DFT results

At the DFT (PBEsol) level, Ba1 Cu2 Rh1 (R3m) shows a DOS within ~0.2 eV of E_F of 0.501 states/eV per atom, an average electron speed at the Fermi level of 5.053 10⁵ m/s, an arithmetic mean of the Voigt and Reuss shear moduli of 25.11 GPa, a VRH Young's modulus of 67.16 GPa, a C11 of 160.1 GPa and a C12 of 62.39 GPa.
According to DFT (PBEsol), Ba1 In6 Mg2 Sr1 (C222) has a mean atomic volume of 27.9 A^3/atom.
According to GAM, the (100) facet of In1 La1 O1 (P4/nmm) (6.1 Å thick layer) (remark: doubtful: it includes the strain energy of another functional's geometry) has an E_surf of 0.61 J m⁻².
According to rMS-RPBEl, neutral V(As) (site 1 of 3) in Al1 As3 In5 Sb3 (Pm) (24-atom host supercell, chemical potentials taken from the elemental phases) (remark: doubtful: it includes the strain energy of another functional's geometry) has an energy of formation of 1.96 eV.
According to r2SCAN meta-GGA, the (100) facet of Rh1 Ta1 (Pmma) (13.6 Å thick layer) has an average nearest-neighbour interatomic distance of 2.665 angstrom, a slab thickness d between the centres of the outermost atoms of 11.53 angstrom and a smallest interatomic separation of 2.623 angstrom.
According to r2SCAN+D4, a sheet of In2S2Se (R-3m) (2 layers) (remark: doubtful: the cells may differ in a second way, such as a distortion that only some of them made, so their differences needn't come from the stated change) has an ionization potential (IP) of 6.74 eV.
According to r2SCAN meta-GGA, HfTa7C8 (P2/m) has a cell length a of 5.487 angstrom, a b-axis lattice constant of 3.170 angstrom and a unit-cell edge length c of 10.51 angstrom.
According to r2SCAN meta-GGA, Se(P) in Cd2 Ge1 P4 Si1 (I-4) (substituted fraction x = 1/20) (remark: doubtful) has a substitution energy of 0.57 eV.
According to HSE06 hybrid DFT, the (11-20) surface of Co2NiAl3 (P3m1) (8.1 Å film) has a DOS within ~0.2 eV of E_F of 0.294 states/eV per atom, a spin polarisation in the vicinity of the Fermi level of 22.97 % and a maximum local spin moment of 2.013 Bohr magnetons.
According to LAK, Fe(Mo) in A15 Mo3Al (16.7% Fe doping) has a DOS within ~0.4 eV of E_F of 0.616 states/eV per atom.
According to r2SCAN meta-GGA, TaNbRh6Co6Al2 (Imm2) has a DOS within ~0.4 eV of E_F of 0.967 states/eV per atom and a mixing enthalpy with respect to Amm2 TaRh3Co3Al and Amm2 NbRh3Co3Al of 0.060 meV per atom.
According to DFT-LDA, a neutral F vacancy in K2IrF6 (P-3m1) (27-atom cell) has a total spin magnetic moment of the cell of 2 Bohr magnetons and a maximum local spin moment of 0.539 Bohr magnetons.
According to HSE06 hybrid DFT, Hg3 Se4 Zn1 (Cm) has an electron effective mass m* of 0.03 m_e.
At the vdW-DF3-opt2 level, In(Pb) (next to 4 S and 2 Se) in Pb1 S1 Se1 Sn1 (P2/m) (substituted fraction x = 1/8) shows a calculated HOMO-LUMO energy gap ΔE_HL of 0.000 eV.
At the HSE06 hybrid DFT level, Si(Ga) (site 3 of 6) in As5 Ga6 P1 (Pm) (substituted fraction x = 1/12) shows a calculated widest band gap in the vicinity of the Fermi level of 1.044 eV and a calculated HOMO-LUMO energy gap ΔE_HL of 0.000 eV.
At the AM05 level, neutral O(i) in Ag1 F6 Rb1 Si1 (P312) (27-atom host supercell, chemical potentials taken from the elemental phases) (remark: doubtful: it includes the strain energy of another functional's geometry) shows an energy of formation of 1.60 eV.